DFT-PBEsol run on Mg3YTe4 (space group Cmmm), +3% biaxial strain in the (001) plane finished: density of electronic states g(E) within roughly 0.2 eV on either side of the Fermi level = 0.368 states/eV per atom, total energy per atom referenced to zero strain = 12.82 meV/atom, half-trace of the in-plane stress tensor (compression negative) = 2.594 GPa
HSE12s run on HfTiVSe6 (space group P3m1) finished: largest local spin magnetic moment μ_spin = 1.434 μB
r2SCAN+rVV10 run on Hf4InC2Bi (space group P-6m2) finished: density of electronic states g(E) within roughly 0.2 eV on either side of the Fermi level = 0.282 states/eV per atom
PET-OMat-S (machine-learned potential) run on Co2MnGa (space group P4/mmm), P4/mmm order with 33% unlike pairs finished: mean atomic volume = 12 Å^3/atom